DFT results

Gd2CuZnAs2O2 (P-4m2) | DFT (r2SCAN) | product of resistivity and electron mean free path along the least favourable axis 452 ×10⁻¹⁶ Ω m²